Q: What does r2SCAN+rVV10 give for the etch step (*O)3SiCl + HF(g) → (*O)2SiClF + *OH (HF breaking the Si-O back bond) on hydroxylated (101) face of α-cristobalite (SiO2) bearing 4.9 Q³ silanols per nm² (cell area 1.63 nm²)?
A: The Si-F distance at the transition state (a bond that the reaction forms) is 1.91 Å, the O-H distance at the transition state (a bond that the reaction forms) is 1.12 Å, the scissile F–H bond length in the transition structure is 1.25 angstrom, the scissile Si–O bond length in the transition structure is 1.76 angstrom and the lower bound on the magnitude of the TS imaginary frequency is 568 1/cm.